Simulation summary

Formula	Method	Remark	Harmonic vibrational heat capacity per unit mass at 500 K [J/(g K)]	Harmonic vibrational heat capacity per unit mass at 600 K [J/(g K)]
P12Se88 glass	r²SCAN+rVV10	a learned potential made the glass	0.333	0.335
Al0.49Si0.28Hf0.23O1.755 glass	r²SCAN+rVV10	a learned potential made the glass	0.631	0.664